First-principles data

At the DFT-LDA level, a parallel-aligned MoS2 bilayer undergoing in-plane interlayer translation from AbA BcB to AbA CaC registry (in-plane lattice strained +4% along both axes, site letters run upward, cations lowercase and anions uppercase) (remark: not checked against measurements; the LDA lacks long-range dispersion) shows an interlayer binding energy Eb of 13.61 meV/Å^2.
According to DFT-LDA, a 4-layer stack of H-MoTe2 in AbA BcB CbC BaB stacking (registry given bottom first, anions in caps) (remark: not checked against measurements; the LDA lacks long-range dispersion) has an Eb per interface of 14.27 meV/Å^2.